TiV2O6 (C2/m) by r2SCAN+U -> average electron effective mass 4.50 m0
AgSmAs₂ (#62) by r2SCAN meta-GGA -> L* (CIELAB colour) 75, a* value -1, CIE b* 0.00, C* value in CIELAB color space 1
Ag₅RbSe₃ (#125) by r2SCAN meta-GGA -> modulus of rigidity (G) 11.5 GPa, elastic modulus 31.3 GPa, Poisson ratio (ν) 0.37, ρ 6.94 g/cm^3, bulk modulus B 38.7 GPa, universal anisotropy index A^U 0.81
NiMoO₉P₂ (#62) by r2SCAN+U -> valence band effective density of states Nv at room temperature 2.8e+20 cm⁻³, energy offset ΔE to the next same-spin valence band 0.00 eV, energy distance to the opposite-spin VBM 0.20 eV